Hg₄MgS₅ (I4̄m2) by HSE06 + spin-orbit coupling -> intrinsic charge-carrier density (ni, 600 K) 2.3e+15 cm^-3, intrinsic charge-carrier density (ni, 900 K) 9.7e+16 cm^-3
S₃Sn₄Te (Pm) by r²SCAN + spin-orbit coupling (remark: The undoped crystal's own electrons and holes change the coefficient by 10 μV/K or more up to 10¹⁸ per cm³ at 600 K and up to 10¹⁹ at 900 K, and the second set's often at heavier doping and lower temperature too. Those values hang on the gap, and on giving electrons and holes the same relaxation time. r2SCAN usually makes a gap too narrow. HSE06 gives these bands a gap of 0.67 eV) -> intrinsic charge-carrier density (ni, 300 K) 4.5e+14 cm^-3, intrinsic charge-carrier density (ni, 600 K) 2.9e+17 cm^-3, intrinsic charge-carrier density (ni, 900 K) 3.2e+18 cm^-3
Cu2C3S3 (P-1) by r²SCAN + spin-orbit coupling (remark: The undoped crystal's own electrons and holes change the coefficient by 10 μV/K or more up to 10²¹ per cm³ at 300 K, up to 10²¹ at 600 K and up to 10²¹ at 900 K, and the second set's often at heavier doping and lower temperature too. Those values, of which some even have their sign reversed, hang on the overlap, and on giving electrons and holes the same relaxation time. r2SCAN can close a real gap. HSE06 gives these bands no gap) -> intrinsic charge-carrier density (ni, 300 K) 5e+20 cm^-3, intrinsic charge-carrier density (ni, 600 K) 5.9e+20 cm^-3, intrinsic charge-carrier density (ni, 900 K) 7.5e+20 cm^-3
h-gallium monotelluride by HSE06 + spin-orbit coupling -> intrinsic charge-carrier density (ni, 600 K) 1.2e+16 cm^-3, intrinsic charge-carrier density (ni, 900 K) 2.9e+17 cm^-3